We ran SCAN on a neutral Al-on-Rh antisite in Rh3Al (space group P63/mmc) (24-atom cell, Rh-rich) (remark: doubtful: it includes the strain energy of another functional's geometry) and found that its formation energy is 0.69 eV.
We ran LDA on a slab cut parallel to the (110) plane of CuZn (roughly 8 Å in thickness, outermost Cu sites occupied by Ti) and found that its work function is 4.76 eV.
When the In2AsSb(11-20) surface (space group R-3m, #166) (thickness t = 8.3 Å) is calculated with PBE, the surface energy is 0.40 J/m2.
When a silicon-for-gallium substitution in a sheet of GaSe (biaxial ε∥ = +2%, doping level 1 in 18) is calculated with PBEsol, the lattice constant a is 3.827 Å, the height between the outermost atoms is 4.786 Å, the mean distance from the doped site to its 4 nearest neighbours is 2.384 Å and the change in area per atom is 0.000 %.
We ran r2SCAN on a neutral vacant calcium site in cubic Laves phase CaAl2 (cell size N_atoms = 24) and found that its density of states within about 0.4 eV of the Fermi level is 0.505 states/eV per atom.
When Ca2Si2As2PBr3 (space group Cm) is calculated with PET-OMat-S (machine-learned potential), the highest zone-centre vibration of the computed cell is 474.1 cm⁻¹.
When the CoFe(010) surface (space group Cmmm, #65) (thickness t = 8.1 Å) is calculated with RPBE, the density of states within about 0.2 eV of the Fermi level is 0.844 states/eV per atom, the spin polarisation near the Fermi level is -66.38 % and the largest spin moment on one atom is 2.927 μB.
When a neutral hydrogen interstitial defect in Sr3VRuO7 (space group I4mm, #107) (cell size N_atoms = 24) is calculated with vdW-DF-C09, the density of states within about 0.4 eV of the Fermi level is 0.364 states/eV per atom, the spin polarisation near the Fermi level is 2.88 %, the net spin moment of the cell is 1.292 μB and the largest spin moment on one atom is 0.432 μB.
When LuBiAl2O6 (space group R3) is calculated with SevenNet-0 (machine-learned potential), the volume is 10.8 Å³/atom.
We ran MACE-MPA-0 (machine-learned potential) on the orthorhombic CoP(001) surface (thickness t = 8.2 Å) and found that its surface energy is 1.65 J/m2.
We ran PBE on a bismuth-for-tellurium substitution (site 2 of 4) in Sb2Te3 (space group Immm, #71) (8.33% Bi doping) and found that its density of states within about 0.4 eV of the Fermi level is 0.608 states/eV per atom.
We ran GFN1-xTB (tight binding) on CSi3 (space group C2/m) and found that its volume is 16.9 Å³/atom.
When an iodine-for-sulfur substitution in SbTaS2Se2 (space group P-6m2, #187) (12.5% I doping) is calculated with PBE+D3(BJ), the lattice constant a is 3.504 Å, the lattice constant c is 12.91 Å, the mean distance from the doped site to its 3 nearest neighbours is 3.132 Å and the change in volume per atom is 4.886 %.
When a germanium-for-gallium substitution in zinc-blende GaN (space group F-43m, #216) (1/16 substitution) is calculated with PBEsol, the substitution energy is 2.03 eV.
We ran r2SCAN on CaC2-type BaO2 and found that its formation energy is -2.14 eV/atom. Experiment gives it a formation enthalpy of -640 kJ/mol, or -2.2 eV/atom.
We ran PBE+D3(BJ) on NbSnS4 (space group C2/m, #12) and found that its mean spacing of the layers is 5.560 Å.